Computed values

formula, symmetry, theory, formation energy [eV per atom]
trigonal digallium selenide, "P-3m1, #164", r2SCAN+rVV10, -0.24